* Mg1 Se2 Te4 Zn5 (P3m1): GGA-PBEsol average electron effective mass 0.13 m0
* Ga3BN2P2 (P-4m2): TASK average electron effective mass 0.22 m0
* Ca4 Ge1 Te5 (I4): HSE (remark: doubtful) average electron effective mass 0.30 m0
* F4 La2 S2 Sr1 (I4/mmm): r²SCAN average electron effective mass 0.58 m0
* CsLiMgTe2 (I-4m2): LDA average electron effective mass 0.20 m0
* Si2SSe3 (C2): r²SCAN average electron effective mass 0.50 m0
* CsClI6 (R-3m): r²SCAN average electron effective mass 0.38 m0
* Cl4 F2 K2 Si1 (C2/m): r²SCAN average electron effective mass 0.63 m0